{"compound": "monoclinic silver carbonate", "system": "+2% uniaxial strain along [001], other dimensions held", "method": "MGGAC", "calculated smallest direct gap [eV]": 1.729}
{"compound": "Ba2Bi2O7", "space_group": "C2/m, No. 12", "method": "DFT-r2SCAN", "formation energy [eV per atom]": -1.68}
{"compound": "MgIn2SnO6", "space_group": "P-6m2, No. 187", "method": "DFT-r2SCAN", "formation energy [eV per atom]": -1.92}
{"compound": "LaGaSbBi", "space_group": "C2221, No. 20", "method": "PET-MAD-S 1.6 (machine-learned potential)", "formation energy [eV per atom]": -0.75}
{"compound": "FeCo3Ag", "space_group": "Cmcm, No. 63", "method": "DFT-PBEsol", "volume [Å³ per atom]": 11.9}
{"compound": "Nb2Pt2Se5Te3", "space_group": "P3m1, No. 156", "method": "rev-vdW-DF2", "density [g/cm³]": 7.964, "mean distance to the nearest neighbour [Å]": 2.632, "lattice constant a [Å]": 3.737, "lattice constant c [Å]": 23.34, "mean distance from the Nb site to its 6 nearest neighbours [Å]": 2.700}
{"compound": "Ag5Au2", "space_group": "I4/mmm, No. 139", "system": "-2% biaxial strain in the (100) plane", "method": "DFT-PBEsol", "volume [Å³ per atom]": 16.4}
{"compound": "ZrCo3Ge4", "space_group": "Pm, No. 6", "method": "MACE-MPA-0 (machine-learned potential)", "lowest optical phonon at the zone centre (negative if imaginary) [cm⁻¹]": 85.17}
{"compound": "BaMgAu", "space_group": "P-62m", "system": "+3% uniaxial strain along [11-20], other dimensions held", "method": "DFT-r2SCAN", "energy relative to the unstrained cell [meV/atom]": -0.383, "uniaxial stress, positive in tension [GPa]": 0.456}
{"compound": "HfZrTaNbSn2", "space_group": "C2, No. 5", "method": "r2SCAN+SOC", "density of states within about 0.4 eV of the Fermi level [states/eV per atom]": 0.522}
{"compound": "HfZrNi2Au2Al2", "space_group": "P3m1, No. 156", "method": "DFT-PBEsol", "formation energy [eV per atom]": -0.63}
{"compound": "BeCd3S4", "space_group": "I-42m, No. 121", "system": "+1% uniaxial strain along [110]", "method": "DFT-HSE06", "calculated smallest direct gap [eV]": 2.696, "hole mass (harmonic mean over directions) [m_e]": 0.445, "energy relative to the unstrained cell [meV/atom]": 0.432, "uniaxial stress, positive in tension [GPa]": 0.718}